crystal, symmetry, case, theory, remark, result
wet-etch step in which aqueous HF2⁻ cleaves GeH3-H at the Ge-H bond, -, "extra explicit H2O: 3, etchant: 1 mol/L, pathway: direct, no adduct", r2SCAN-D4/SMD//B3LYP-D4, this method missed its lab check, "ΔG of the reactant complex vs. separated reactants (25 °C) 26.3 kJ/mol; free energy barrier measured from the isolated reactants at 25 °C for forming Ge–F and breaking Ge–H with H transfer 115.2 kJ/mol; G_rel of the product complex (25 °C, reference: infinitely separated reactants) 12.2 kJ/mol"
cubic Ge, "Fd-3m, #227", "cleavage along a (111) plane decorated with H interstitials, hydrogen sheet concentration 7.16/nm², equivalent to 1 in each primitive planar cell, neutral supercell, split at an interlayer distance of 2.46 Å", DFT-r2SCAN, the electronic state may change as the cut opens; the guests' form in the crystal is probably only metastable, energy per unit area to pull the two half-crystals rigidly apart by 2.2 Å 0.532 J/m²; unrelaxed cleavage energy at full separation 0.557 J/m²
amorphous ternary oxide containing indium and gallium in a mole ratio of 3 to 1, -, "Ga atom (bonded to 5 O at 1.86 to 2.04 Å), defect-free, melt-quenched sample 1", r2SCAN with semicore states, such values missed their lab check; a learned potential made the glass, gallium-71 quadrupolar coupling C_Q 11.4 MHz
decomposition of surface-bound AlHCl2 to surface-bound AlHCl and chlorine adatom on Co(0001), -, -, r2SCAN+rVV10//rev-vdW-DF2, the same calculation in rev-vdW-DF2 missed its lab check; the path may not begin at the reactant's pose; the top lies below the separated reactants or products, "transition-state level on the energy profile, with the gas-phase reactant as zero -2.13 eV"